First-principles data

PET-OMAD-S (machine-learned potential) gives CaMgAu5 (I-4m2) a Hill shear modulus of 29.40 GPa, a Hill Young's modulus E_H of 80.59 GPa, an elastic tensor component C11 of 146.6 GPa, an elastic tensor component C12 of 90.65 GPa, an elastic tensor component C13 of 70.49 GPa and an elastic tensor component C33 of 179.5 GPa.
MACE-MPA-0 (machine-learned potential) predicts that BaIrRhP2 (I-4m2) has a Hill shear modulus of 41.74 GPa, a Hill Young's modulus E_H of 104.9 GPa, an elastic tensor component C11 of 170.0 GPa, an elastic tensor component C12 of 61.91 GPa, an elastic tensor component C13 of 38.80 GPa and an elastic tensor component C33 of 80.63 GPa.
PET-OMat-S (machine-learned potential) predicts that ordered MgHf1.5Zr0.5In (Fmmm) has a Hill shear modulus of 44.36 GPa, a Hill Young's modulus E_H of 113.8 GPa, a maximum phonon frequency at Γ (simulation cell) of 268.7 1/cm, a formation energy referenced to the P4/mmm phases of MgZr2In and MgHf2In of -1.100 meV per atom, a polycrystalline Poisson's ratio ν (Hill average) of 0.283 and a v_L (polycrystal) of 4.098 km/s.
HSE gives Li2CdSiTe2Se2 (C2) a Hill shear modulus of 15.01 GPa, a Hill Young's modulus E_H of 39.13 GPa, a formation energy referenced to the I-42m phases of Li2CdSiSe4 and Li2CdSiTe4 of 5.946 meV per atom, a polycrystalline Poisson's ratio ν (Hill average) of 0.304, a v_L (polycrystal) of 3.491 km/s and a polycrystalline shear wave velocity of 1.853 km/s.
GGA-PBEsol gives ordered PbS0.5Se0.25Te0.25 (R-3m) a Hill shear modulus of 30.26 GPa, a Hill Young's modulus E_H of 76.52 GPa, an elastic tensor component C11 of 92.95 GPa, an elastic tensor component C12 of 28.45 GPa and an elastic tensor component C13 of 42.06 GPa.
Stillinger-Weber (force field) predicts that ordered Hg0.5Zn0.5Se0.5Te0.5 (P3m1) has a Hill shear modulus of 19.14 GPa, a Hill Young's modulus E_H of 51.25 GPa, an elastic tensor component C11 of 76.57 GPa, an elastic tensor component C12 of 40.51 GPa, an elastic tensor component C13 of 38.93 GPa and an elastic tensor component C33 of 88.35 GPa.
PET-MAD-S 1.6 (machine-learned potential) gives Sc5SiS4 (I4/m) a Hill shear modulus of 64.14 GPa, a Hill Young's modulus E_H of 155.5 GPa, an elastic tensor component C11 of 196.0 GPa, an elastic tensor component C12 of 45.40 GPa, an elastic tensor component C13 of 25.25 GPa and an elastic tensor component C33 of 226.5 GPa.
MACE-MPA-0+D3(BJ) (machine-learned potential) gives MgZn2InGaO6 (Pm) a Hill shear modulus of 43.12 GPa, a Hill Young's modulus E_H of 117.2 GPa, a maximum phonon frequency at Γ (simulation cell) of 750.9 1/cm, a formation energy referenced to the R3m phases of MgZn2In2O6 and MgZn2Ga2O6 of 1.536 meV per atom, a polycrystalline Poisson's ratio ν (Hill average) of 0.359 and a v_L (polycrystal) of 6.016 km/s.